With r2SCAN meta-GGA, we obtain for Hf5Ti in P-62m a L* (CIELAB colour) of 81, a CIE 1976 a* coordinate of -2, a CIELAB b* of 1 and a chroma in the CIE L*a*b* colour space of 3.

Calculations on Mg2Ir5GaB2 in P4/mbm with r2SCAN meta-GGA yield a L* (CIELAB colour) of 72, a CIE 1976 a* coordinate of 2, a CIELAB b* of -1 and a chroma in the CIE L*a*b* colour space of 2.

Calculations on WCrRhIr in Pmmm with r2SCAN meta-GGA yield a L* (CIELAB colour) of 83, a CIE 1976 a* coordinate of 0.00, a CIELAB b* of 0.00 and a chroma in the CIE L*a*b* colour space of 1.

Calculations on Y2CuGa2 in C2/m with r2SCAN meta-GGA yield a L* (CIELAB colour) of 73, a CIE 1976 a* coordinate of 6, a CIELAB b* of 6 and a chroma in the CIE L*a*b* colour space of 9.

With r2SCAN meta-GGA, we obtain for η-Ti3NiAl2O a L* (CIELAB colour) of 75, a CIE 1976 a* coordinate of 3, a CIELAB b* of 5 and a chroma in the CIE L*a*b* colour space of 6.

With r²SCAN+rVV10, we obtain for BiCuSe3 in C2/m a L* (CIELAB colour) of 70, a CIE 1976 a* coordinate of -1, a CIELAB b* of -1 and a chroma in the CIE L*a*b* colour space of 2.

With r2SCAN meta-GGA, we obtain for VCrRuSi in F-43m a L* (CIELAB colour) of 80, a CIE 1976 a* coordinate of -2, a CIELAB b* of -3 and a chroma in the CIE L*a*b* colour space of 4.

With r2SCAN meta-GGA, we obtain for Pt3Ge in Imma a L* (CIELAB colour) of 82, a CIE 1976 a* coordinate of -1, a CIELAB b* of 2 and a chroma in the CIE L*a*b* colour space of 3.

Calculations on CaScZn4 in Pmmm with r2SCAN meta-GGA yield a L* (CIELAB colour) of 81, a CIE 1976 a* coordinate of 0.00, a CIELAB b* of 16 and a chroma in the CIE L*a*b* colour space of 16.

Calculations on W2RhB2 in Immm with r2SCAN meta-GGA yield a L* (CIELAB colour) of 81, a CIE 1976 a* coordinate of 1, a CIELAB b* of 3 and a chroma in the CIE L*a*b* colour space of 4.

With r²SCAN+rVV10, we obtain for BiHgN in C2/m a L* (CIELAB colour) of 70, a CIE 1976 a* coordinate of 4, a CIELAB b* of -1 and a chroma in the CIE L*a*b* colour space of 4.

Calculations on Ti6Ir7Ga16 in Fm-3m with r2SCAN meta-GGA yield a L* (CIELAB colour) of 81, a CIE 1976 a* coordinate of -2, a CIELAB b* of 10 and a chroma in the CIE L*a*b* colour space of 10.